NdCeN2 (space group No. 166) by DFT-r2SCAN -> Fermi-level DOS projected onto Ce 5d orbitals (per eV per Ce atom) 0.16, Fermi-level DOS projected onto Ce 4f orbitals (per eV per Ce atom) 1.50, Fermi-level DOS projected onto Nd 5d orbitals (per eV per Nd atom) 0.33, Fermi-level DOS projected onto N 2p orbitals (per eV per N atom) 0.035
Zr5Ge2As2 (space group Cmce) by DFT-r2SCAN -> ΔH_f -1.1 eV per atom
NpU2Na3N6 (space group No. 12) by DFT-r2SCAN -> U 6d orbital occupancy per atom 1.8, band center ε_6d − E_F of occupied U states -3.79 eV, U 5f orbital occupancy per atom 2.6, band center ε_5f − E_F of occupied U states -1.88 eV, Np 6d orbital occupancy per atom 1.7, band center ε_6d − E_F of occupied Np states -3.59 eV
Fr2B2S5 (space group No. 63) by DFT-HSE06 -> calculated energy band gap 3.5 eV
GaPd3Mg4 (space group No. 123) by DFT-r2SCAN -> distance between the nearest magnesium and palladium atoms 2.71 Å, distance between the nearest magnesium and gallium atoms 2.86 Å
VNb2Ra3O9 (space group No. 164) by DFT-r2SCAN -> mean combined spin moment of each V atom and the polarization it induces 2.89 μ_B
Tm5Mg24 (space group I-43m) by DFT-r2SCAN -> interband contribution to ε_2 at 0.5 eV 140, interband contribution to ε_2 at 0.75 eV 83, interband contribution to ε_2 at 1 eV 42, interband contribution to ε_2 at 1.25 eV 34, interband contribution to ε_2 at 1.5 eV 27, interband contribution to ε_2 at 2 eV 15
RuBa2K3O6 (space group No. 12) by DFT-r2SCAN -> Néel transition temperature 13 K, T_ord (mean field) 18 K, T_CW -25 K, magnon band width 4.0 meV, spin-wave velocity v_sw (maximum) 2.7 km s⁻¹, magnon velocity (minimum) 0.83 km s⁻¹
AlFe2VB4 (space group No. 47) by DFT-r2SCAN -> maximum integrated spin magnetization within an atomic sphere 1.53 μ_B
V4Zr2Si3C3 (space group No. 15) by DFT-r2SCAN -> Zr-site V_zz -2.08 ×10²¹ V/m², η_Q(Zr) 0.77, magnitude of the Zr quadrupole coupling constant 8.84 MHz, highest pure quadrupole resonance frequency of zirconium 2.43 MHz
TiNa2Sb2Se6 (space group No. 12) by r²SCAN+rVV10 -> splitting of the top two valence bands 1.35 eV
BaLi2Si (space group No. 59) by DFT-HSE06 -> calculated energy band gap 0.0 eV
GaInZnSe4 (space group No. 82) by r²SCAN+rVV10 -> hole effective mass m_h* in the (001) plane 0.61 mₑ, hole mass parallel to the c-axis 0.82 mₑ
Pd3La2Sb (space group No. 194) by DFT-r2SCAN -> bulk modulus 87 GPa
PaFr3Se4 (space group No. 65) by r²SCAN+rVV10 shifted to the HSE06 gap -> calculated E_onset − E_g 0.45 eV, E_onset (direct absorption, α = 10/μm) 2.85 eV, direct contribution to the absorption coefficient at 589 nm 0.00 per μm, theoretical maximum power conversion efficiency of a 0.5 μm thick solar cell from direct absorption 10.8 %
PuO3 (plutonium(VI) oxide) (space group No. 221) by DFT-r2SCAN -> magnitude of the Pu spin magnetic moment with spin-orbit coupling 1.97 μ_B, magnitude of the O spin magnetic moment with spin-orbit coupling 0.18 μ_B, net spin magnetisation including spin-orbit coupling 1.84 μB per formula unit
Y6Ge2SbSe3 (space group No. 12) by r²SCAN+rVV10 -> plasma energy 3.12 eV, v_F,rms 7.17 ×10⁵ m/s, ρλ 36.7 ×10⁻¹⁶ Ω m², minimum plasma energy ħω_p 2.90 eV, ω_p,max 3.31 eV, resistivity scaling figure of merit ρλ for the best axis 32.5 ×10⁻¹⁶ Ω m²
Pt6NiMo (space group No. 123) by DFT-r2SCAN -> plasma energy 3.05 eV, v_F,rms 2.38 ×10⁵ m/s, ρλ 15.3 ×10⁻¹⁶ Ω m², minimum plasma energy ħω_p 2.37 eV, ω_p,max 3.34 eV, resistivity scaling figure of merit ρλ for the best axis 12.9 ×10⁻¹⁶ Ω m²
TlNaO (space group No. 59) by r²SCAN+rVV10 -> distance between the nearest sodium and oxygen atoms 2.33 Å, distance between the nearest thallium and oxygen atoms 2.36 Å
Fe21O23 (space group No. 1) by r²SCAN+U -> elastic tensor component C45 -1.7 GPa, elastic tensor component C46 2.1 GPa, elastic tensor component C56 -2.2 GPa
Zn2PaI8 (space group C2/m) by r²SCAN+rVV10 -> centroid of the occupied I 5p PDOS (E_VBM = 0) -2.77 eV
PaNd2Rb2Se6 (space group No. 12) by r²SCAN+rVV10 (remark: 4f levels left out) -> energy above hull (E_hull) 14 meV per atom, ρ 5.09 g/cm³, net magnetisation without the 4f contribution 1 μB per formula unit, formation energy per atom including spin-orbit coupling -1.895 eV per atom
GaPtSr (space group No. 62) by DFT-r2SCAN -> unscreened intraband plasma energy 3.73 eV, minimum unscreened plasma energy over polarizations 3.40 eV, energy of the lowest plasmon mode 12.14 eV, absorptance averaged over the solar spectrum in the opaque limit 43 %, daylight transmittance of a 10 nm film 31 %, width of the hyperbolic region 0.00 eV
Cu2ScGe2 (space group No. 129) by DFT-r2SCAN -> Sc 3d orbital occupancy per atom 1.9, band center ε_3d − E_F of occupied Sc states -2.13 eV, Cu 3d orbital occupancy per atom 9.7, band center ε_3d − E_F of occupied Cu states -3.76 eV, Ge 4s orbital occupancy per atom 1.5, band center ε_4s − E_F of occupied Ge states -9.12 eV
Ba2Sr8Pd (space group P-1) by DFT-r2SCAN -> Bader partial charge averaged over Ba sites 0.25 e, Bader partial charge averaged over Sr sites 0.29 e, Bader partial charge averaged over Pd sites -2.83 e
PtNi2Co (space group No. 119) by DFT-r2SCAN -> V/N 12 Å3/atom
La3Pd2Au4 (space group C2/m) by DFT-r2SCAN -> bulk resistivity times mean free path along the axis where the product is largest 21.3 ×10⁻¹⁶ Ω m²
ordered La3In0.5Al0.5 (space group No. 123) by DFT-r2SCAN -> ΔH_f -0.3 eV per atom
Sn5Mn2Yb4 (space group No. 12) by DFT-r2SCAN -> Fermi-level DOS projected onto Yb 5d orbitals (per eV per Yb atom) 0.20, Fermi-level DOS projected onto Yb 4f orbitals (per eV per Yb atom) 1.36, Fermi-level DOS projected onto Mn 3d orbitals (per eV per Mn atom) 0.24, Fermi-level DOS projected onto Sn 5s orbitals (per eV per Sn atom) 0.024, Fermi-level DOS projected onto Sn 5p orbitals (per eV per Sn atom) 0.19
TiPu2Rb3Se6 (space group No. 12) by r²SCAN+rVV10 -> distance between the nearest titanium and selenium atoms 2.69 Å, distance between the nearest plutonium and selenium atoms 2.92 Å, distance between the nearest rubidium and selenium atoms 3.35 Å
Sn2Sc (space group No. 65) by DFT-r2SCAN -> interband contribution to ε_2 at 3 eV 17, interband contribution to ε_2 at 5 eV 8.6
Hg2Ag3Cl8 (space group No. 12) by DFT-HSE06 -> calculated energy band gap 0.0 eV